Calculated properties

- BaPtH6 (R-3m): DFT-HSE06 calculated band gap 3.93 eV
- KAcO2 (P6_3/mmc): DFT-r2SCAN density 6.09 g/cm³, cohesive energy 5.28 eV atom⁻¹
- sodium tetratungstate (C2): DFT-r2SCAN density 6.28 g/cm³, energy above the lowest-energy combination of other phases -2 meV/atom, cohesive energy 6.06 eV atom⁻¹
- Ba3PbS4 (Pm-3m): DFT-HSE06 net spin moment 0.00 μB/atom
- Cs2Pd3Si3 (C2): r2SCAN+rVV10 mean atomic volume 25.7 Å³/atom
- IrSiS (P2_1/c): DFT-r2SCAN mean atomic volume 15.9 Å³/atom
- KTaN2 (Pna21), temperature: 300, bands: hse06, carriers: holes, doping: 19: AMSET (r2SCAN's bands fitted to HSE06's, with spin-orbit coupling) AMSET thermopower at 300 K for 10¹⁹ cm⁻³ hole doping 254 uV/K, (S²σ)_max for hole doping (AMSET, T = 300 K) 3.4 μW/(cm K²), peak p-type ZT at 300 K with an assumed lattice thermal conductivity 0.10
- ZnGa2S4 (P-42m): DFT-r2SCAN ratio of coherence conductivity κc to total lattice thermal conductivity κL at 300 K (BTE with the r2SCAN functional) 0.0 %, κL,max/κL,min (r2SCAN, 300 K) 1.2, lowest directional κL at 300 K (r2SCAN) 14.19 W/m-K, r2SCAN average phonon linewidth-to-frequency ratio at 300 K 0.7 %, highest principal lattice thermal conductivity (LTC) at 300 K from an r2SCAN phonon BTE calculation 16.75 W/m-K, thermal-conductivity-weighted median phonon mean free path at 300 K from r2SCAN BTE calculations 130.6 nm
- Zr5ZnSb3 (P6_3/mcm): DFT-r2SCAN energy width of the hyperbolic regime 0.00 eV, C*ab 8, L* 76, CIE a* 1, CIE 1976 colour parameter b* 8, lowest plasma energy ħω_p over all polarisations 2.41 eV
- Bi2InPSe3 (R3m): r2SCAN with spin-orbit coupling uniaxial spin fraction at the CB edge (r2SCAN) 50 %, conduction-band-edge spin splitting calculated with r²SCAN 282 meV, VB-edge spin splitting Δv from r2SCAN 133 meV, r2SCAN Rashba coefficient αR at the CBM 2.55 eV Å, valley splitting at the valence band maximum (r2SCAN) 0.000 meV
- BaSnI4 (P2/c): r2SCAN+rVV10 bulk modulus K 21 GPa
- Ba3Ga3VSi2O14 (P321): DFT-r2SCAN density 4.98 g/cm³, cohesive energy 5.76 eV atom⁻¹
- Cs2Ba2SnTe (Pmc2_1), nonmagnetic calculation: DFT-r2SCAN formation energy -0.93 eV atom⁻¹
- BaCe(BO3)2 (R-3): DFT-r2SCAN density 4.53 g/cm³, energy above the lowest-energy combination of other phases 38 meV/atom, cohesive energy 6.65 eV atom⁻¹
- TlCaI3 (Cmcm): DFT-r2SCAN average electron effective mass 0.57 m_0
- thorium chloride (I4_1/a): r2SCAN+D4 density 4.64 g/cm³ [observed: density 4.64 g/cm³ (tetragonal)]